Q: What does LDA give for a (010)-oriented MoSi4W surface (space group #65) (film thickness 3.9 Å)?
A: The density of states within about 0.2 eV of the Fermi level is 1.145 states/eV per atom.